Simulation summary

| Compound | Symmetry | Theory | Directionally averaged hole effective mass (harmonic mean) [m₀] |
|---|---|---|---|
| Cd6Se5Te | No. 8 | DFT (PBEsol) | 0.201 |